## Hf0.5Zr0.5O2/SiO2 on Si(001), Si atom (bonded to 4 O at 1.59 to 1.62 Å; 3.5 Å from the defect's centre; 1.7 Å into the amorphous SiO2 from the SiO2/Hf0.5Zr0.5O2 interface nearest the channel's lower face) at an O vacancy (charge +2; 0.9 Å into the amorphous Hf0.5Zr0.5O2 from the SiO2/Hf0.5Zr0.5O2 interface nearest the channel's lower face) in a stack
hybrid DFT (HSE06) results
remark: one small model of the interface; includes a wider rearrangement of the stack; atoms move off their sites
IAO-derived net atomic charge q(Si) in the ground state: 1.78 e

## GaN/SiO₂ heterostructure formed on the polar surfaces of GaN, Si atom (bonded to 3 O at 1.58 to 1.60 Å and 1 H at 1.60 Å; bonded to the added H; 1.9 Å into the amorphous SiO2 from the interface at the Ga face (0001) of GaN) at an O vacancy with added H (charge +1; 0.9 Å into the amorphous SiO2 from the interface at the Ga face (0001) of GaN) in a stack
hybrid DFT (HSE06) results
remark: one small model of the interface
IAO-derived net atomic charge q(Si) in the ground state: 1.69 e